Hf0.5Zr0.5O2:(V,N) in the polar Pca2₁ phase, 6.25% cation-site V and 3.12% anion-site N, stress-free, one quasi-random Hf15Zr15V2O62N2 cell by HSE (remark: not checked against measurements) -> direction-averaged optical permittivity 4.68
P21/c monoclinic phase of ZrO2 with Cd dopants at 3.12% of cation sites and charge-neutralizing O vacancies at 1.56% of sites, stress-free, one quasi-random Zr31CdO63 cell by GGA-PBEsol (remark: not checked against measurements) -> direction-averaged optical permittivity 5.27
Pr-doped tetragonal (P42/nmc) HfO2 with Pr on 6.25% of cation sites and compensating vacancies on 1.56% of O sites, stress-free, one quasi-random Hf30Pr2O63 cell by GGA-PBEsol (remark: not checked against measurements; the tetragonal cell is distorted, and is tetragonal only on average; the cell is held, and may deform if free) -> direction-averaged optical permittivity 5.10
tetragonal (P42/nmc) Hf0.5Zr0.5O2 with Gd on 12.5% of the cation sites and compensating vacancies on 3.12% of the O sites, clamped to the polar phase's (001) plane at -2% biaxial strain, in its own lowest orientation, one quasi-random Hf14Zr14Gd4O62 cell by GGA-PBEsol (remark: not checked against measurements; the tetragonal cell is distorted, and is tetragonal only on average; nearer to cubic than to tetragonal) -> direction-averaged optical permittivity 5.24
P21/c monoclinic phase of Hf0.5Zr0.5O2 with La dopants at 12.5% of cation sites and charge-neutralizing O vacancies at 3.12% of sites, stress-free, one quasi-random Hf14Zr14La4O62 cell by r²SCAN (remark: not checked against measurements) -> direction-averaged optical permittivity 4.62
monoclinic (P21/c) HfO2 with Y on 6.25% and Gd on 6.25% of cation sites and compensating vacancies on 3.12% of O sites, stress-free, one quasi-random Hf28Y2Gd2O62 cell by GGA-PBEsol (remark: not checked against measurements) -> direction-averaged optical permittivity 4.82
tetragonal ZrO2 (P42/nmc) whose O sites are 6.25% vacant, uncompensated, stress-free, Zr32O60 cell by HSE (remark: not checked against measurements) -> direction-averaged optical permittivity 5.70
Hf0.5Zr0.5O2:(Nb,N) in the polar Pca2₁ phase, 12.5% cation-site Nb and 6.25% anion-site N, stress-free, one quasi-random Hf14Zr14Nb4O60N4 cell by r²SCAN (remark: not checked against measurements) -> direction-averaged optical permittivity 5.32